Calculated properties

| Formula | Space group | Method | Remark | E_form [eV per atom] | observed |
|---|---|---|---|---|---|
| Al8Ni2Pt3AgIr2 | Amm2, no. 38 | PBEsol | - | -0.74 | - |
| TlNO2 | P3121, no. 152 | LDA | doubtful: it includes the strain energy of another functional's geometry | -0.63 | TlNO2 (cubic, Pm-3m): formation enthalpy -142 kJ/mol (298 K) |
| B4PAsBiSb | Pm | revTPSS | doubtful: it includes the strain energy of another functional's geometry | 0.37 | - |
| PtRh2V | Ama2, no. 40 | r2SCAN | - | -0.47 | - |